DFT results

cyclic CH2CH2CH2CH2CH adsorbed on the Rh(100) surface
functional: rev-vdW-DF2
remark: some starts fell apart, so it may be short-lived
nearest-neighbour C_ads–Rh_surf distance: 2.10 Å
nearest-neighbour H_ads–Rh_surf distance: 1.97 Å
longest C-C bond length in the adsorbate: 1.55 Å
adsorbate C–H bond length: 1.14 Å